Computed values

Calculations on ML ZrS3 contacted by PdTe2 with r²SCAN+rVV10 with HSE06 band edges (remark: this method failed a lab check: a barrier's change between two contacts, against spectra) yield an electron barrier of 0.253 eV and a hole barrier of 1.771 eV. Calculations on P21/m TiS3(001) on P-3m1 ThCu2P2(0001) with r²SCAN+rVV10 yield a work of separation of 0.66 J/m², a shortest distance across of 2.41 Å and an interface dipole of 0.33 eV.